At the r²SCAN-D4//ωB97X-D3(BJ) level, gaseous MnOF2 (name: difluorooxomanganese) (remark: not checked against measurements; the double hybrid and the other functionals disagree) shows a vertical electron affinity of 1.66 eV.
According to rev-vdW-DF2//r²SCAN+rVV10, the reaction [C5H14NSi]* + HfI4 → I* + [C5H14NSi]HfI3* at a full inhibitor layer of (dimethylamino)trimethylsilane (bound by SiMe3(NMe2) → SiC5H14N* + ½ H2; 1.9 per nm²) on clean Ru(0001) surface (surface cell area 1.57 nm²) (remark: not checked against measurements; an unconfirmed saddle) has a transition-state energy (relative to the separated reactants) of 0.22 eV and an activation barrier (from the adsorbed state) of 0.60 eV.
At the r²SCAN with a full core hole level, an O atom (of a hydroxyl; neighbours Zn at 2.02 Å (which has 4 O), Zn at 2.12 Å (4 O), In at 2.15 Å (5 O); H at 0.978 Å; 0.98 Å from the defect) at interstitial H (charge +1; as a hydroxyl; nearest metals Zn at 2.3 Å, Zn at 2.4 Å, In at 2.6 Å, Zn at 2.7 Å and Ga at 2.9 Å) in amorphous InGaZnO4 of low density (4.75 g/cm³) (remark: such values missed their lab check; a learned potential made the glass) shows a shift of the onset of the O K-edge absorption (relative to the same atom without the defect) of 2.42 eV and a shift of the centroid of the O K-edge absorption (relative to the same atom without the defect) of 0.98 eV.
At the DFT-r2SCAN level, rhombohedral AgMo6S8 [R-3] (cell and coordinates from the r²SCAN meta-GGA) shows a mean Fermi velocity of 2.16 ×10⁵ m/s.
At the rev-vdW-DF2 level, the reaction AlH2(Cp)* → AlH2* + (Cp)* on Al-terminated Al3Ti(110) (remark: this method missed its lab check; the saddle is mainly another motion than the bond's breaking) shows an activation barrier from the adsorbed reactant of 0.79 eV and an energy of the transition state relative to the gas-phase reactant of -1.47 eV.
At the PBEsol ΔSCF on r²SCAN geometries level, Sb on Si's site in beta-Si3N4 [P63/m] (charge -1, atom: N with 2 Si at 1.62 Å, 1.8 Å from the defect) (remark: such values missed their lab check) shows a core-level N 1s binding-energy shift (relative to the same site in the perfect crystal) of -2.92 eV and a core-level N 1s binding-energy shift (relative to the mean over N's sites in the perfect crystal) of -3.21 eV.
At the r²SCAN on HSE06 geometries level, O on C's site in 3C-SiC [F-43m] (3C polytype, charge +1, spin 1/2, about Td symmetry, nucleus: C with 4 Si at 1.88 to 1.89 Å, 4.66 Å from the atom with the most spin, mean of 12 alike) (remark: the cell is far too small for this state; in a test radical the isotropic part was over 25% off the all-electron value) shows an isotropic ¹³C hyperfine coupling a of 18.9 MHz and an axial ¹³C hyperfine coupling b (A∥ = a + 2b) of 0.04 MHz.
According to B2GP-PLYP-D3(BJ)//ωB97X-D3(BJ), the removal of one oxygen atom from an isolated Al(O)H molecule to leave AlH (remark: not checked against measurements) has a bond dissociation energy at 0 K of 5.27 eV.
According to DFT-PBEsol, tetragonal P42/nmc ZrO2 with Al and Ta substituting 6.25% and 6.25% of the cations, respectively (σ = 0, single SQS configuration, Zr28Al2Ta2O64) (remark: not checked against measurements; the tetragonal cell is distorted, and is tetragonal only on average; the cell is held, and may deform if free) has a mean optical permittivity of 5.44.
According to ωB97X-D3(BJ), an intermediate of the gas-phase oxidative addition CoCp(CO) + Si2H6 → Co(SiH3)2Cp(CO) (triplet, with both the old and the new bonds) has a Si-Si distance (bond that the reaction breaks) of 2.31 Å, a Si-Si Mayer bond order (bond that the reaction breaks) of 0.91, a Co-Si distance (bond that the reaction forms) of 2.63 Å and a Co-Si Mayer bond order (bond that the reaction forms) of 0.26.
According to DFT (LDA), Ruddlesden-Popper Sr4Ti3O10 ((001) film at -2% biaxial strain, space group Cmce, the ideal Ruddlesden-Popper cell's axes a ≤ b) (remark: the same calculation in PBEsol on the r2SCAN+rVV10 structure missed its lab check) has an optical permittivity along a of 5.82, an optical permittivity along b of 5.82 and an optical permittivity along c of 5.48.
At the transition-state theory on optB88-vdW//r²SCAN+rVV10 level, the reaction MoO2Cl2 → MoO2Cl* + Cl* at a full inhibitor layer of butyl(dimethylamino)dimethylsilane (bound by SiMe2(nBu)(NMe2) → SiC8H20N* + ½ H2; 2.0 per nm²) on clean Mo(110) surface (1.54 nm² supercell, gas pressure 10 Pa) (remark: not checked against measurements; an upper limit; the adsorbed precursor is ionized, so this holds only at about one per cell; the inhibitors move aside, over an unknown barrier; with estimated vibrations) shows a log10 of the net rate per site in s⁻¹, ignoring competing reactions (250 °C) of 4.2, a log10 of the net rate per site in s⁻¹, ignoring competing reactions (400 °C) of 4.2 and a log10 of the net rate per site in s⁻¹, ignoring competing reactions (550 °C) of 4.1.
At the r²SCAN+rVV10 level, one Al atom on free-standing pristine monolayer 1T-PtSe2 (remark: this method missed its lab check; may not be converged) shows a binding energy (at its deepest site, against the free atom, positive if bound) of 4.18 eV, an energy relative to the free atom (at the transition state for passing through) of -1.92 eV, an energy relative to bulk Al (at its deepest site) of -0.45 eV and an energy relative to bulk Al (at the transition state for passing through) of 1.82 eV.
According to HSE06 ΔSCF, an O atom (bonded to 4 Hf at 2.07 to 2.79 Å; 1.9 Å from the defect's centre; 2.2 Å into the monoclinic HfO2 from the interface) at an O vacancy (charge +2; 1.5 Å into the monoclinic HfO2 from the interface) in a stack of m-phase HfO2(001) on an amorphous SiO2 layer (remark: atoms' shifts narrowly missed their lab check; one small model of the interface) has a core-level O 1s binding-energy shift (relative to the same atom without the defect) of 1.02 eV.
At the transition-state theory on optB88-vdW//r²SCAN+rVV10 (no better than guessing on published processes) level, the initial uptake of tricarbonyl(2,3-dimethylbutadiene)ruthenium after the inhibitor butanal (100 Pa; a full layer wherever it stays) on bare TiN(100) versus amorphous Si3N4 with 4.3 NH2 and 4.3 NH per nm² (precursor at 10 Pa) (remark: r2SCAN+rVV10 missed its lab check on sticking probabilities; first steps on ideal surfaces, not a film's selectivity; one patch of a glass that a learned potential made; the slab has a lower form; this approach missed its lab check on selectivity; uptake on TiN(100) is rough) shows a log10 of the uptake rate on TiN(100) over that on Si3N4 (150 °C) of -20.0, a log10 of the uptake rate on TiN(100) over that on Si3N4 (250 °C) of -16.8 and a log10 of the uptake rate on TiN(100) over that on Si3N4 (350 °C) of -14.6.
At the scalar-relativistic r²SCAN level, the isolated neutral Li–Bi diatomic system (lowest state found, E_int/Vnn, with Vnn the nuclear repulsion energy) (remark: not checked against measurements; lacks spin-orbit coupling, which matters here) shows a screening function (1.3 Å apart) of 0.00499, a screening function (1.4 Å apart) of 0.00380, a screening function (1.5 Å apart) of 0.00292, a screening function (1.6 Å apart) of 0.00212, a screening function (1.8 Å apart) of 0.000930 and a screening function (2 Å apart) of 0.000153.
At the LDA on r²SCAN+rVV10 geometries level, an unsupported 8-cation-layer (011) slab cleaved from ferroelectric o-HfO2 (Pca21) (polar along c, added Cl⁻/H⁺ ion pairs at 1 per 37 Å² cell, anion on the positive face and cation on the negative) (remark: not checked against measurements) shows a surface energy (mean of both faces, relative to the crystal and free HCl at 0 K) of 1.24 J/m², an energy relative to the bulk monoclinic (P21/c) phase and free HCl at 0 K of 408.2 meV per cation and an energy of the crystal that it was cut from relative to the bulk monoclinic (P21/c) phase of 48.6 meV per cation.
At the ωB97M-V//ωB97X-D3(BJ) level, the gas-phase dissociation GeCl2(OMe2)⁺ → GeCl(OMe2) + Cl⁺ (remark: not checked against measurements) shows a dissociation energy at 0 K of 8.45 eV.
According to r²SCAN+rVV10, layered hexagonal (held flat) AlN with compensating vacancies on 2.08% of the cation sites and compensating vacancies on 2.08% of the N sites (stress-free, Al47N47 cell) has an effective coordination number of Al of 4.6, a mean bond length of Al of 1.937 Å, an effective coordination number of N of 4.6 and a mean bond length of N of 1.938 Å.
At the HSE06 on r²SCAN geometries level, an O atom (bonded to 1 In and 2 Ga at 1.86 to 2.14 Å) in amorphous In-Ga-Zn oxide (In:Ga:Zn = 1:2:1) (defect-free, quenched sample 4) (remark: such values missed their lab check; a learned potential made the glass) shows a quadrupole coupling C_Q of ¹⁷O of 6.75 MHz.
At the r²SCAN-D4//ωB97X-D3(BJ) level, dissociative electron capture by gaseous YCl3(AsH3) to form the YCl3⁻ anion and neutral AsH3 (remark: not checked against measurements) shows a thermochemical threshold energy at 0 K of -0.88 eV.
According to r²SCAN+rVV10, W(CO)6 adsorbed on α-cristobalite SiO2(101) with 2.4 –OSi(CH3)3 and 2.4 –OH per nm² (0.61 intact molecules per nm²) (remark: not checked against measurements; one of several forms of this termination) has an adsorption energy (negative if bound) of -0.51 eV.
According to r²SCAN-D4//ωB97X-D3(BJ), gaseous SiMe3(NiPr2) (name: (diisopropylamino)trimethylsilane) (remark: not checked against measurements) has a vertical ionization energy of 7.31 eV and an adiabatic ionization energy of 6.95 eV.
According to optB88-vdW//rev-vdW-DF2, the surface reaction CH3CHC(O)CHCHC* + O* ⟶ CH2CHC(O)CHCHC* + OH* on the Rh(211) slab (remark: not checked against measurements) has a reaction energy (each species adsorbed separately) of -0.52 eV.